[harmonic transition-state theory on rev-vdW-DF2] reaction Ti(N(CH3)2)(Cp)* → Ti(N(CH3)2)* + (Cp)* on Si-terminated C49-TiSi2(021) (axes a < c < b) (remark: this method missed its lab check on barriers): log10 of the rate constant of the forward reaction in s⁻¹ at 200 °C = -0.4, log10 of the rate constant of the forward reaction in s⁻¹ at 300 °C = 2.2, log10 of the rate constant of the forward reaction in s⁻¹ at 400 °C = 4.1, log10 of the reverse reaction rate per site in s⁻¹ at unit coverages and 300 °C = 7.4